{"compound": "LiAg2La3O6", "space_group": "C2/m", "method": "r²SCAN+D4", "remark": "doubtful", "hole mass (harmonic mean over directions) [m_e]": 2.139}
{"compound": "SnVZr", "space_group": "P4/nmm", "method": "PET-MAD-S 1.6 (machine-learned potential)", "remark": "without LO-TO splitting", "highest zone-center phonon frequency [cm⁻¹]": 272}
{"compound": "Ga3NSb2", "space_group": "F222", "method": "SG4", "volume [Å³ per atom]": 21.6}
{"compound": "AgAuZn2Zr2", "space_group": "P-6m2", "system": "P = 5 GPa", "method": "DFT (PBEsol)", "density of states within about 0.2 eV of the Fermi level [states/eV per atom]": 0.501}
{"compound": "Ge2S3Te", "space_group": "P3m1", "method": "HSE06 hybrid DFT", "remark": "doubtful: it includes the strain energy of another functional's geometry", "formation energy [eV per atom]": -0.05}
{"compound": "O8Zn6Zr", "space_group": "Fm-3m", "method": "vdW-DF2", "hole mass (harmonic mean over directions) [m_e]": 1.010, "shear modulus (Hill average) [GPa]": 33.58, "Young's modulus (Hill average) [GPa]": 91.91, "elastic constant C11 [GPa]": 139.2, "elastic constant C12 [GPa]": 104.8}
{"compound": "CdMg2N2", "space_group": "C2/m", "method": "DFT (PBEsol)", "remark": "without LO-TO splitting", "highest zone-center phonon frequency [cm⁻¹]": 624}
{"compound": "Al2GaP3", "space_group": "Imm2", "method": "MACE-MPA-0 (machine-learned potential)", "volume [Å³ per atom]": 20.8}